Computed values

- ZrSSe (S-Zr-Se from the bottom) on PtSe2 bilayer as its top layer slides from the AbC AcB into the AbC BaC stacking, anion positions in capital letters, lowest plane first, strained to remove the lattice mismatch: LDA (remark: not checked against measurements; the LDA lacks long-range dispersion) interlayer adhesion energy in AbC BaC stacking 12.56 meV/Å^2
- wurtzite GaN (P63mc), Sn on Ga's site next to interstitial H, net spin 0 μB at charge +2 and 1 μB at charge +1, in a metastable form at charge +2: r²SCAN (remark: one charge is never the lowest (negative U); the pair isn't bound at some charges; from an extrapolated curve; such values missed their lab check) relaxation energy in charge state +1, from the equilibrium geometry of charge state +2 1.60 eV
- wurtzite AlN (P6_3mc), hydrogen–calcium defect pair (H_i–Ca_Al), most favourable atomic arrangement for each defect charge: DD-r2SCAN (remark: not checked against measurements) relaxation volume in charge state +1 with the Fermi level at the valence band maximum 13.9 Å^3, relaxation volume for q = +1, E_F at the CBM 20.9 Å^3, biaxial strain coefficient of the formation energy ((001) plane, tensile strain positive) in charge state +1, Fermi energy at the valence-band maximum -214 meV/%, rate of change of the formation energy with uniaxial-stress tensile strain along [100], q = +1, Fermi energy at the valence band edge, lowest value over orientations -77 meV/%, strain coefficient of the formation energy (tension positive) for uniaxial loading along [100] with free lateral relaxation, most positive over orientations, charge +1, Fermi level at E_V -75 meV/%
- orthorhombic Sb2Se3, platinum at the antimony position (Pt_Sb), at the 4c position, 6 × Se at ⟨d⟩ = 2.95 Å: DD-RSH-CAM shortest Pt–Se bond length, q = +3 2.44 Å, platinum displacement from the lattice site in the +3 charge state 0.64 Å, shortest Pt–Se bond length, q = -1 2.43 Å, platinum displacement from the lattice site in the -1 charge state 1.10 Å, shortest Pt–Se bond length, q = -3 2.43 Å, platinum displacement from the lattice site in the -3 charge state 1.84 Å